Calculated properties

With DFT-HSE06, we obtain for Ni incorporated on the Al sublattice in rhombohedral perovskite AlLaO3 (energetically preferred configuration in each charge state) (remark: rough, as the host's stress is far from linear; the supercell may bias an open shell's anisotropy; it may have changed its form; not checked against measurements) a formation enthalpy change of the defect in charge state -1 with -2% equibiaxial strain in the (001) plane, Fermi energy at the valence-band edge of 233 meV.
With r2SCAN+rVV10, we obtain for one triplet O2 molecule in Si-rich a-SiN:H with 13 at.% H (Si52N56H16 model) (guest stationary in the most stable position of one cell, its centre 2.46 Å from the nearest atom of the empty glass, nearest guest–host pair O–H at 2.47 Å) (remark: the glass is a bond-switching model; the search can miss sites where the gas takes an electron or reacts) a highest harmonic normal-mode frequency of the gas species with the glass network fixed of 1580 cm⁻¹, a guest harm. vib. freq. (2nd highest, glass fixed) of 160 cm⁻¹, a 3rd highest harmonic vibrational wavenumber of the guest in the rigid glass of 140 cm⁻¹, a 4th highest harmonic normal-mode frequency of the gas species with the glass network fixed of 110 cm⁻¹, a 5th highest harmonic normal-mode frequency of the gas species with the glass network fixed of 90 cm⁻¹ and a 6th highest harmonic normal-mode frequency of the gas species with the glass network fixed of 60 cm⁻¹.